Simulation summary

SrAl₂ZrO₆ (P4/mmm) by DFT (PBE) => electron effective mass 0.63 m₀
GeSi₉ (Cm), -1% axial strain in the [010] direction by GFN1-xTB (tight binding) (remark: doubtful) => electron effective mass 0.37 m₀
hafnium(IV) chloride (P2/c) by GLLB-SC => electron effective mass 2.49 m₀
Ag₅SbS₄ (Cmc2₁), (010) biaxial strain, ε = +1% by DFT (PBEsol) => electron effective mass 0.17 m₀
MgZnFe₂F₁₀ (C2) by optB88-vdW (remark: not the ground state; doubtful) => electron effective mass 6.51 m₀
GaAl₂BN₄ (Pm) by DFT (PBE) => electron effective mass 0.33 m₀
WMoSe₂Te₂ (P3m1), (0001) plane strained biaxially by +2.25%, remaining dimensions unchanged by DFT (LDA) (remark: doubtful) => electron effective mass 0.54 m₀
CdSnGe₂O₇ (C2) by DFT (PBEsol) => electron effective mass 0.24 m₀
Cs4MgAs2Cl12 (R-3m) by PBE+D3(BJ) (remark: doubtful) => electron effective mass 0.55 m₀
NaYGe₂O₆ (P4/mmm), external pressure of 8 GPa by DFT (PBEsol) => electron effective mass 0.24 m₀
Y₂CdSe₄ (Fd3̄m), external pressure of 0.5 GPa by DFT (LDA) => electron effective mass 0.13 m₀
Sr₂BiNbO₆ (Pmm2), in the unit cell of Ba₂BiNbO₆ by DFT (PBEsol) (remark: doubtful) => electron effective mass 2.10 m₀
alpha-quartz silicon(IV) oxide (P3₂21), (0001) plane strained biaxially by +2.4%, remaining dimensions unchanged by PBEsol+D3(BJ) => electron effective mass 2.11 m₀ [experiment: SiO2 (amorphous): electron mass 0.5 m_e (film, tunnelling effective mass, thermally grown thin oxide, Fowler-Nordheim tunnelling)]
lead zirconate titanate 50/50 (Pmm2) by DFT (r2SCAN) (remark: doubtful: the cell's symmetry or starting geometry may have kept it from a lower structure) => electron effective mass 1.13 m₀
ceria (CeO2) (Fm-3m), -2% biaxial strain in the (111) plane by DFT (PBEsol) (remark: doubtful) => electron effective mass 3.30 m₀
Ba₃ZnP₂S (P4/mmm) by PBE+D3(BJ) => electron effective mass 0.39 m₀